Simulation summary

* VIr2Al8 intermetallic (Immm): r2SCAN meta-GGA enthalpy of formation -0.63 eV per atom
* F6O10Sn13 (C2/c): r2SCAN meta-GGA enthalpy of formation -1.64 eV per atom
* Yb(IO3)3·2H2O (P-1): r2SCAN+rVV10 enthalpy of formation -1.05 eV per atom
* Cu5FeS4 (copper iron sulfide) (Pm): r2SCAN meta-GGA enthalpy of formation -0.29 eV per atom; vs measured: Cu5FeS4 (bornite, Pbca): formation enthalpy -371.6 kJ/mol (298.15 K)
* MgTiRhAl (F-43m): r2SCAN meta-GGA enthalpy of formation -0.61 eV per atom
* La6CoBi2 intermetallic (Amm2): r2SCAN+rVV10 enthalpy of formation -0.58 eV per atom
* PdAu2Sn2 intermetallic (C2/c): r2SCAN meta-GGA enthalpy of formation -0.17 eV per atom
* Co3Ga intermetallic (Pmmn): r2SCAN meta-GGA enthalpy of formation -0.04 eV per atom
* pentacopper silicide (Cmmm): r2SCAN meta-GGA enthalpy of formation -0.04 eV per atom
* La2Zn4Al3Ge (P-4m2): r2SCAN meta-GGA enthalpy of formation -0.47 eV per atom
* U5Re3C8 (P4/mbm): r2SCAN meta-GGA enthalpy of formation -0.29 eV per atom
* C4H7N5O (P-1): r2SCAN+rVV10 enthalpy of formation -0.24 eV per atom
* C12H12Cu2O4S4 (P2_1/c): r2SCAN+rVV10 enthalpy of formation -0.22 eV per atom
* ScCuAg intermetallic (P4/nmm): r2SCAN meta-GGA enthalpy of formation -0.25 eV per atom
* BaSrNp2O6 (barium strontium neptunium oxide) (Cmmm): r2SCAN meta-GGA enthalpy of formation -3.38 eV per atom
* Gd2Cl5 (P21/m): r2SCAN+rVV10 enthalpy of formation -2.60 eV per atom
* ZnO (I4cm): r2SCAN meta-GGA enthalpy of formation -1.54 eV per atom; vs measured: ZnO (zincite, P63mc): formation enthalpy -348 kJ/mol (298 K)
* Ta8NbMo2 intermetallic (C2/m): r2SCAN meta-GGA enthalpy of formation -0.08 eV per atom
* Y4NiGe8 (yttrium nickel germanide) (Pmm2): r2SCAN meta-GGA enthalpy of formation -0.69 eV per atom
* AsLa6S2Se3 (C2/m): r2SCAN+rVV10 enthalpy of formation -2.28 eV per atom
* NdCo2In intermetallic (Pmma): r2SCAN meta-GGA enthalpy of formation -0.24 eV per atom
* K2TlSc3F12 (R-3m): r2SCAN meta-GGA enthalpy of formation -3.72 eV per atom
* Zr6Os7Ga16 intermetallic (Fm-3m): r2SCAN meta-GGA enthalpy of formation -0.40 eV per atom
* Be2CsHO8P2 (P-1): r2SCAN meta-GGA enthalpy of formation -2.53 eV per atom